Calculated properties

Crystal & Space group & System & Method & Remark & Result \\
\hline
bilayer of PtSSe (Se-Pt-S from the bottom) on PtSSe (S-Pt-Se from the bottom) in AbC AcB stacking & - & atomic planes listed from the bottom, A/B/C for anions and a/b/c for cations & HSE06 on r²SCAN+rVV10 geometries & not checked against measurements & valence-band maximum (VBM) energy referenced to the upper vacuum level, at a fraction 0.23 of the path from Γ to K -6.565 eV; contribution of layer 1 from the bottom to the valence band maximum 52 %; contribution of layer 2 from the bottom to the valence band maximum 48 %; conduction band edge at a fraction 0.50 of the Γ→M path, referenced to the vacuum level above the slab -4.836 eV; fraction of the CBM state localized on layer 1 from the bottom 45 %; fraction of the CBM state localized on layer 2 from the bottom 55 % \\
CH$_{3}$OH* dissociation to CH$_{2}$OH* + H* on the (110) face of Al-terminated D0₂₃ (ZrAl3-type) ZrAl$_{3}$ & - & - & harmonic transition-state theory on optB88-vdW//rev-vdW-DF2 & the same calculation in rev-vdW-DF2 missed its lab check on barriers & log10 of the forward rate coefficient in s⁻¹ at 200 °C -3.7; log10 of the forward rate coefficient in s⁻¹ at 300 °C -0.9; log10 of the forward rate coefficient in s⁻¹ at 400 °C 1.1; base-10 logarithm of the per-site reverse rate constant in s⁻¹ at 300 °C and unit coverages -2.5; log10 of the reactive sticking coefficient at 300 °C -10.4 \\
zinc-blende SiGe & - & Ni-on-Si substitution (Ni$_{\mathrm{Si}}$), an ordered alloy, charge -2, spin 1, about C3v symmetry, nucleus: Ni with 4 Ge at 2.33 Å, part of the defect and with the most spin & PBEsol on HSE06 geometries & transition-metal guests' couplings missed their lab check; not a gapped ground state in this method; the orbital term is left out, and may be large & ⁶¹Ni anisotropic hyperfine interaction constant b (A$_{∥}$ = a + 2b) 3.46 MHz \\
SnS-structured monolayer SnGeSSe with Ge and Se uppermost and Sn and S lowermost & - & undisplaced configuration, polar-phase lattice constants & r2SCAN & not checked against measurements & energy measured from that of the polar phase 465.92 meV per 4-atom cell \\
amorphous multicomponent oxide with In, Ga and Zn cations in a mole ratio of 1:1:2 & - & O atom (bonded to 1 Ga and 2 Zn; 3.74 Å from the defect) at an O vacancy holding two H (charge +2; as one H on metal and a hydroxyl; the missing O was bonded to 1 Ga and 2 Zn; nearest metals Ga at 1.9 Å, Zn at 2.0 Å, Zn at 2.5 Å, Ga at 3.3 Å and Zn at 3.4 Å) & r2SCAN & such values missed their lab check; a learned potential made the glass & C_Q(¹⁷O) 2.96 MHz; asymmetry parameter η of the electric field gradient tensor 0.43 \\
monoclinic ZrO$_{2}$ & - & complex of a native O interstitial and a Cl-on-O substitution (O$_{\mathrm{i}}$–Cl$_{\mathrm{O}}$), charge -2, spin 1/2, on the O site with 3 Zr at a mean 2.09 Å, about C1 symmetry, nucleus: Zr with 7 O at 2.05 to 2.28 Å, 5.63 Å from the atom with the most spin & DD-PBE0 on HSE06 geometries & not checked against measurements & ⁹¹Zr nuclear quadrupole coupling constant (NQCC) -24.3 MHz \\
hydroxylated monoclinic HfO2(001), with 7.6 bridging OH per nm² & - & Mo atom (bonded to 6 F, and to O of the surface) of intact adsorbed MoF6, coverage 0.95 per nm² & PBEsol ΔSCF on r²SCAN+rVV10 geometries & not checked against measurements; at best metastable, as a reacted form is lower; less sure, as electrons probably drifted into a level that the hole pulls down; less sure for a transition metal in a compound & Mo 3d5/2 CLS relative to Mo coordinated to 6 F in an isolated MoF$_{6}$ molecule -3.76 eV \\
amorphous multicomponent oxide with In, Ga and Zn cations in a mole ratio of 2:3:1 & - & O atom (bonded to 1 In and 2 Ga; 3.94 Å from the defect) at an O vacancy (charge +2; the missing O was bonded to 2 In and 2 Zn; nearest metals In at 1.8 Å, Zn at 2.0 Å, Zn at 2.3 Å, In at 3.0 Å and Ga at 3.3 Å) & HSE06 on r²SCAN geometries & such values missed their lab check; a learned potential made the glass; the sign means little, as η is near 1 & C_Q(¹⁷O) 4.45 MHz \\
bare α-Al2O3(0001) & - & ordered monolayer of the thiol C18H38S (R-SH → RS* + H*, R = octadecyl, H* on a surface anion), 5.11 molecules per nm², 1 per cell & BEEF-vdW on rev-vdW-DF2 geometries & not checked against measurements & per-molecule reaction energy ΔE$_{r}$ (from the uncoated surface and gaseous reactant, ΔE$_{r}$ < 0 favorable) -2.08 eV \\
splitting of adsorbed CO into adsorbed carbon and oxygen atoms on the molybdenum (110) surface already carrying 10.7 fluorine atoms per square nanometer & - & surface cell area 1.12 nm² & rev-vdW-DF2 & not checked against measurements; the layer rearranges into a higher form than its reference, and a lower one may exist; the layer has a lower arrangement that the search missed & reaction energy for separately adsorbed reactants and products -1.82 eV \\
BiSbTe3 & P2/m & Cu on Bi's site, an ordered alloy & HSE06 & - & minimum Cu–Te interatomic distance in charge state -2 2.56 Å; Δr(Cu) from the lattice site, q = -2 1.14 Å \\
inward diffusion of S at the Si-terminated C54-TiSi2(111) surface & - & axes a < b < c, 1.5 S atoms/nm², from its most stable site on the surface to that up to 2.15 Å deep & BEEF-vdW on rescaled rev-vdW-DF2 geometries & not checked against measurements; the clean surface is partly reconstructed; the saddle leads to a state with a displaced host atom & overall activation energy (no ZPE) 3.68 eV \\
a-In-Zn-O (cation ratio In:Zn = 1:1) & - & H atom (neighbours Zn at 1.67 Å (which has 2 O), In at 1.91 Å (5 O); nearest O at 2.51 and 2.54 Å) at an O vacancy with one H 2.0 Å away (charge -1; as H on metal; the missing O was bonded to 3 In and 1 Zn; the metals nearest to the vacant site are Zn at 1.5 Å, In at 2.0 Å, In at 2.3 Å, In at 2.8 Å and In at 3.0 Å) & r2SCAN & such values missed their lab check, which had only other elements; a learned potential made the glass; it may ionize in a larger cell; metals trap two of the electrons, and in HSE06 such forms are almost never as stable as charge +1; the sign means little, as η is near 1 & ²H NMR quadrupolar coupling parameter C_Q 0.041 MHz; asymmetry parameter η of the electric field gradient tensor 0.97 \\
beryllium in place of an titanium atom in amorphous Ti$_{47}$N$_{33}$O$_{20}$ & - & average over sites & r2SCAN & not checked against measurements; a learned potential made the glass; some hops differ from the host atom's; only 2 sites gave a value; sites were chosen for an easy hop of the host's atom & binding energy of the solute–V_Ti pair at neighbouring sites (positive = bound) 0.21 eV; vacancy-hop activation energy relative to Ti self-diffusion (migration barrier difference minus binding energy) -0.82 eV \\
gas-phase ion-pair formation e⁻ + TiH(iPr)3 → TiH(iPr)2⁺ + iPr⁻ + e⁻ & - & - & ωB97M-V//ωB97X-D3(BJ) & not checked against measurements & thermochemical onset at 0 K 8.24 eV \\
bond scission in adsorbed CH$_{2}$CN yielding CHCN* + H* on the Ni/Si termination of NiSi(010) (Miller indices for b < a < c) & - & - & harmonic transition-state theory on RPBE//rev-vdW-DF2 & - & log10 of the forward rate coefficient in s⁻¹ at 200 °C 3.3; log10 of the forward rate coefficient in s⁻¹ at 300 °C 5.2; log10 of the forward rate coefficient in s⁻¹ at 400 °C 6.5; base-10 logarithm of the per-site reverse rate constant in s⁻¹ at 300 °C and unit coverages 6.5 \\